{"formula": "RhAl", "sg": "Pm-3m", "case": "interstitial helium atom, a further low-energy defect structure, 1 Al adjacent to the He atom, which lies 1.05 Å from the closest ideal Al site", "xc": "RPBE on rescaled r2SCAN geometries", "remark": "not checked against measurements", "relative energy (above r2SCAN's most stable site, which has He next to 1 Al and 1 Rh; without zero-point energy) [eV]": 0.03}
{"formula": "4H-SiC", "sg": "P6_3mc", "case": "carbon-on-silicon antisite paired with scandium on the silicon site, ground-state configuration in each charge state", "xc": "r²SCAN", "remark": "not checked against measurements", "relaxation volume (charge +1, Fermi level at the valence band top) [Å³]": -0.1, "relaxation volume (charge +1, Fermi level at the conduction band bottom) [Å³]": 0.3, "slope of the formation energy with tensile biaxial strain in the (001) plane (charge +1, Fermi level at the valence band top) [meV/%]": -73, "slope of the formation energy with tensile strain under uniaxial stress along [100] (charge +1, Fermi level at the valence band top, minimum over orientations) [meV/%]": -54, "slope of the formation energy with tensile strain under uniaxial stress along [100] (charge +1, Fermi level at the valence band top, maximum over orientations) [meV/%]": 11}
{"formula": "hydroxylated α-cristobalite SiO2(101) (single silanols, 4.9 OH/nm²)", "case": "band of the bend of OH bonded to Hf (mixed with the bend of OH bonded to Hf and Si; one mode per cell) at the reacting site after the step Hf-O-H* + Zr(NMe2)4 → Hf-O-Zr(NMe2)3* + HNMe2 (earlier: HfCl4 binds at O-H and loses Cl as HCl, then H2O replaces the grafted group's Cl with OH, releasing HCl (three times)), 1.6 nm² per periodic cell", "xc": "r2SCAN+rVV10", "remark": "the product may have lower forms; less sure, as it couples to atoms that were held", "share of the named motion in the band [%]": 46}
{"formula": "4-atom Zn cluster on H-covered Si(100)-(2×1), each dimer atom bearing one H", "case": "non-reacted adsorption configuration", "xc": "PBEsol", "remark": "the same calculation in r2SCAN+rVV10 missed its lab check", "energy of the heaped or upright form less the flat-lying form [eV]": 0.12}
{"formula": "SiH2CH3 on CH2CHCH2-covered, Si-terminated NiSi2(111) (CH2CHCH2 coverage 5.2 nm⁻²)", "case": "slab cell with a surface area of 1.15 nm²", "xc": "rev-vdW-DF2", "remark": "the surface itself rearranges; the layer has a lower arrangement that the search missed; the search may have missed a lower arrangement of the layer", "net Bader charge on the adsorbate [e]": 0.04, "work function change on adsorption [eV]": -0.05, "highest harmonic wavenumber of the adsorbate [cm-1]": 3065}
{"formula": "C", "sg": "Fd-3m", "case": "N on C's site next to S on C's site, charge +2, spin 1/2, about C3v symmetry, nucleus: C with 4 C at 1.52 to 1.54 Å, 5.35 Å from the atom with the most spin, mean of 3 alike", "xc": "DD-PBE0 on HSE06 geometries", "isotropic ¹³C hyperfine coupling a [MHz]": 7.67, "axial ¹³C hyperfine coupling b (A∥ = a + 2b) [MHz]": 1.00, "net spin on the atom (in its Voronoi cell) [electrons]": 0.007}
{"formula": "fluorinated monoclinic HfO2(-111), with 18.3 F per nm²", "case": "reaction Hf(C2H5)* + 3 F* → Hf vacancy + HfF3(C2H5)(g) at a top Hf atom (originally bonded to 6 F; already out on the surface, 6.3 Å from its lattice site), in a rebuilt form of the surface, 1.31 nm² cell", "xc": "rev-vdW-DF2//r2SCAN+rVV10", "remark": "not checked against measurements; the surface has many rebuilt forms, and lower ones may exist; the surface is metastable, as it has a lower form", "desorption energy of the etch product [eV]": 1.96}
{"formula": "amorphous In-Ga mixed oxide with a molar In-to-Ga ratio of 1:5", "case": "Ga atom (neighbours O at 1.82, 1.87 and 1.91 Å; nearest metal Ga at 2.85 Å; 2.47 Å from the defect) with the most spin in its sphere at an O vacancy holding one H (charge 0; as H on metal; the missing O was bonded to 3 Ga; nearest metals Ga at 1.9 Å, Ga at 1.9 Å, Ga at 2.5 Å, Ga at 3.3 Å and Ga at 3.5 Å)", "xc": "LAK on r2SCAN geometries", "remark": "a learned potential made the glass; this form is never the stable one in HSE06", "net s spin on the atom (in its PAW sphere) [electrons]": 0.122, "net p spin on the atom (in its PAW sphere) [electrons]": 0.112, "net d spin on the atom (in its PAW sphere) [electrons]": 0.012}
{"formula": "amorphous In-Zn oxide (In:Zn = 2:1)", "case": "In atom (with a share of the trapped electrons; neighbours O at 2.11, 2.16, 2.23 and 2.54 Å; nearest metal In at 2.87 Å; 1.7 Å from the defect) at an O vacancy (charge 0; the missing O was bonded to 3 In; nearest metals In at 1.7 Å, In at 2.1 Å, In at 3.4 Å, In at 3.6 Å and In at 3.8 Å)", "xc": "HSE06 ΔSCF on r2SCAN geometries", "remark": "not checked against measurements; a learned potential made the glass; it may ionize in a larger cell", "core-level In 3d binding-energy shift (relative to its element's mean in the defect-free film) [eV]": -0.59}
{"formula": "gaseous Nb(CH3O)2Cl3", "xc": "ωB97X-D3(BJ)", "dipole moment [D]": 1.23}
{"formula": "amorphous In-Ga-Zn oxide (In:Ga:Zn = 2:1:2)", "case": "In atom (neighbours O at 2.04, 2.15, 2.30, 2.34 and 2.39 Å; H at 1.85 Å; nearest metal Zn at 3.03 Å; 1.85 Å from the defect) at an O vacancy holding two H (charge 0; as two H on metals; the missing O was bonded to 2 In and 1 Zn; nearest metals Zn at 2.0 Å, In at 2.1 Å, Zn at 2.9 Å, In at 3.1 Å and Zn at 3.4 Å)", "xc": "r²SCAN", "remark": "not checked against measurements; a learned potential made the glass; includes a lasting rearrangement of the glass; with the core hole its sign may differ", "initial-state In 1s binding-energy shift (relative to its element's mean in the defect-free film) [eV]": 0.11, "initial-state In 1s binding-energy shift (relative to the same atom without the defect) [eV]": -0.03}
{"formula": "TiN", "sg": "Fm-3m", "case": "ordered alloy formed by replacing 1 out of every 8 Ti atoms with Sc, neutral Ti7ScN8 cell of symmetry Fm-3m", "xc": "r²SCAN", "remark": "good to about 1 Å³", "volume change per Sc atom (from the pure host) [Å³]": 3.1}
{"formula": "clean W(110) surface", "case": "surface W atom (bonded to 10 W, and to C of the adsorbate; level with the adsorbate-free surface's top heavy atom) beside the adsorbed product of the step GaMe3 → GaMe2* + Me*, surface coverage 0.88 nm⁻²", "xc": "RPBE ΔSCF on r2SCAN+rVV10 geometries", "remark": "its lab check passed, but had no case like this; the product may have lower forms", "core-level W 4f7/2 binding energy (from the Fermi level, calibrated to one measured line) [eV]": 31.19, "core-level W 4f7/2 binding-energy shift (relative to the substrate's own line) [eV]": -0.20}
{"formula": "solution-phase (aqueous) rupture of the P–O bond of PO(OH)2–OPO(OH)2, a cluster model of phosphosilicate glass, by HF plus H3O⁺", "case": "associative reaction path, 1 M etchant as a preformed complex, 3 added explicit waters", "xc": "ωB97M-V/C-PCM//B3LYP-D4", "remark": "this method missed its lab check", "Gibbs energy of the first intermediate relative to the separated reactants (adduct, 25 °C) [kJ/mol]": 32.7}
{"formula": "interstitial O in amorphous InGaZnO4 (cooled at 3 K/ps)", "case": "at a site where it rests at charge 0 as a peroxide ion, with O bonded to Zn at 2.08 Å, Ga at 2.20 Å, Zn at 2.21 Å, and O bonded to Ga at 1.93 Å, In at 2.20 Å", "xc": "r²SCAN", "remark": "a learned potential made the glass; not checked against measurements, and a related check on crystals missed; the RPA puts such levels lower in energy; one site in one model; includes a lasting rearrangement of the glass", "transition level below conduction band (0/-2) [eV]": 0.93}
{"formula": "a-In–Ga–Zn–O with cation ratio In:Ga:Zn = 4:1:1", "case": "O atom (bonded to 4 In; 3.07 Å from the defect) at an O vacancy with one H 4.2 Å away (charge -1; as H on metal; the missing O was bonded to 1 In and 2 Ga; the metals nearest to the vacant site are Zn at 1.7 Å, In at 1.8 Å, In at 2.3 Å, In at 2.4 Å and Ga at 3.5 Å)", "xc": "HSE06 on r2SCAN geometries", "remark": "such values missed their lab check; a learned potential made the glass; metals trap two of the electrons, and in HSE06 such forms are almost never as stable as charge +1", "quadrupole coupling C_Q of ¹⁷O [MHz]": -2.03}